DFT results

r²SCAN gives rhombohedral Be2Zn3S3Te2 [#160] (under +1.8% shear between [0001] and [1-100]) a hole mass (harmonic mean over directions) of 0.320 m_e, an energy relative to the unstrained cell of 0.616 meV/atom and a shear stress of 0.525 GPa.